DFT results

Fe<sub>3</sub>Ag (Pm-3m, no. 221) | GGA-PBEsol | D(E) averaged from about 0.4 eV below to about 0.4 eV above E<sub>F</sub>: 0.993 states/eV per atom | spin polarization near the Fermi level: -50.46 % | maximum spin magnetic moment on a single atom: 2.577 μ_B
NbMoSe2S2 (P-6m2) | r2SCAN+D3(BJ)-ATM | D(E) averaged from about 0.4 eV below to about 0.4 eV above E<sub>F</sub>: 0.359 states/eV per atom
CuAl2O4 (I41/amd), Co substituting for Cu, 1 in 4 | GGA-PBEsol | D(E) averaged from about 0.4 eV below to about 0.4 eV above E<sub>F</sub>: 0.441 states/eV per atom | spin polarization near the Fermi level: -44.98 % | net spin magnetisation per cell: 4.946 μ_B | maximum spin magnetic moment on a single atom: 2.591 μ_B
Ba<sub>2</sub>TaSnO<sub>6</sub> (P4/mmm, no. 123), point defect Bi<sub>Ta</sub>, on 1 of 4 sublattice sites | AM05 | D(E) averaged from about 0.4 eV below to about 0.4 eV above E<sub>F</sub>: 0.054 states/eV per atom
rock-salt ScAs (Fm-3m), neutral Sc vacancy, 32-atom cell | GGA-PBE | D(E) averaged from about 0.4 eV below to about 0.4 eV above E<sub>F</sub>: 0.254 states/eV per atom
PdAu (R-3m, no. 166), neutral point defect Pd<sub>Au</sub>, 32-atom simulation cell | LDA (remark: doubtful) | D(E) averaged from about 0.4 eV below to about 0.4 eV above E<sub>F</sub>: 0.714 states/eV per atom
PtNiGe<sub>2</sub>(100) slab (Pmn2<sub>1</sub>, no. 31), slab thickness = 5.4 Å | GGA-PBE | D(E) averaged from about 0.4 eV below to about 0.4 eV above E<sub>F</sub>: 0.528 states/eV per atom
Nb<sub>2</sub>CN (P-3m1, no. 164), at a (0001) biaxial strain of +2% | LDA | D(E) averaged from about 0.4 eV below to about 0.4 eV above E<sub>F</sub>: 0.427 states/eV per atom